Al2 Mg1(0001) in P-3m1, thickness t = 7.2 Å | PBEsol | mean nearest-neighbor separation: 2.960 angstrom | geometric slab thickness excluding atomic radii: 4.942 angstrom | shortest interatomic distance: 2.960 angstrom
wurtzite cadmium(II) telluride(10-10), thickness t = 7.9 Å | PBEsol | mean nearest-neighbor separation: 2.753 angstrom | geometric slab thickness excluding atomic radii: 5.880 angstrom | shortest interatomic distance: 2.711 angstrom
Bi1 Se1 Te1 Tl1(11-20) in R3m, thickness t = 4.4 Å | PBEsol | mean nearest-neighbor separation: 2.823 angstrom | geometric slab thickness excluding atomic radii: 2.364 angstrom | shortest interatomic distance: 2.666 angstrom
Ge1 Ni1 Pd1 Si1(010) in Pmc2_1, thickness t = 17.8 Å | PBEsol | mean nearest-neighbor separation: 2.349 angstrom | geometric slab thickness excluding atomic radii: 16.53 angstrom | shortest interatomic distance: 2.284 angstrom
ordered AlP0.2As0.8(11-20) in R3m, thickness t = 8.0 Å | PBEsol | mean nearest-neighbor separation: 2.409 angstrom | geometric slab thickness excluding atomic radii: 6.555 angstrom | shortest interatomic distance: 2.326 angstrom
Cd1 I1 Sb3 Zn1(010) in Cc, thickness t = 5.0 Å | LDA | mean nearest-neighbor separation: 2.668 angstrom | geometric slab thickness excluding atomic radii: 3.242 angstrom | shortest interatomic distance: 2.544 angstrom
O4 Ti1 W1(100) in I-4m2, thickness t = 5.9 Å | PBEsol | mean nearest-neighbor separation: 1.868 angstrom | geometric slab thickness excluding atomic radii: 5.824 angstrom | shortest interatomic distance: 1.749 angstrom
Ca1 Fe2 P2(100) in I4/mmm, thickness t = 7.6 Å | PBEsol | mean nearest-neighbor separation: 2.309 angstrom | geometric slab thickness excluding atomic radii: 5.804 angstrom | shortest interatomic distance: 2.128 angstrom
InGaAl2P4 in P3m1, (11-20) surface, 3.9 Å film | PBEsol | mean nearest-neighbor separation: 2.321 angstrom | geometric slab thickness excluding atomic radii: 2.685 angstrom | shortest interatomic distance: 2.286 angstrom
Al2 N1 P1(11-20) in R3m, thickness t = 3.4 Å | PBEsol | mean nearest-neighbor separation: 1.927 angstrom | geometric slab thickness excluding atomic radii: 2.657 angstrom | shortest interatomic distance: 1.802 angstrom
anti-NiAs-type niobium(III) nitride(10-10), thickness t = 5.1 Å | PBEsol | mean nearest-neighbor separation: 2.114 angstrom | geometric slab thickness excluding atomic radii: 3.774 angstrom | shortest interatomic distance: 2.099 angstrom
Cu1 Ti1(11-20) in P-6m2, thickness t = 8.1 Å | PBE | mean nearest-neighbor separation: 2.487 angstrom | geometric slab thickness excluding atomic radii: 6.913 angstrom | shortest interatomic distance: 2.415 angstrom